Calculations on a neutral P vacancy in K4PtP2 [R-3m] (28-atom cell) with DFT-LDA yield a mean density of states in a window of roughly ±0.4 eV centred on EF of 0.682 states/eV per atom.
Calculations on Nb₂WAlC₂ [#186] with r2SCAN meta-GGA yield a mean density of states in a window of roughly ±0.4 eV centred on EF of 0.383 states/eV per atom.
With DFT (PBEsol), we obtain for Mg₂ZrFeRh₄ [#123] a mean density of states in a window of roughly ±0.4 eV centred on EF of 0.373 states/eV per atom, a spin polarization near the Fermi level of -6.05 % and a largest atomic spin magnetic moment of 3.254 μB.
With DFT (PBEsol), we obtain for magnesium replacing silver (MgAg) (next to 12 Ag) in PtAg₃ [#187] (Mg doping level: 3.7%) (remark: doubtful) a mean density of states in a window of roughly ±0.4 eV centred on EF of 0.314 states/eV per atom.
With AM05, we obtain for CdSn3Se4 [P4/mmm] a mean density of states in a window of roughly ±0.4 eV centred on EF of 0.119 states/eV per atom.
With r²SCAN+rVV10, we obtain for Cl substituting for Te (site 1 of 6) in TiMo3Se2Te6 [P3m1] (1 in 18) a mean density of states in a window of roughly ±0.4 eV centred on EF of 0.435 states/eV per atom.
With DFT (PBEsol), we obtain for boron replacing phosphorus (BP) (8-fold site) in NiZrP₂ [#129] (1 of 16 replaced) a mean density of states in a window of roughly ±0.4 eV centred on EF of 0.588 states/eV per atom.
With N12, we obtain for Mg6Sn5Bi [Immm] a mean density of states in a window of roughly ±0.4 eV centred on EF of 0.448 states/eV per atom.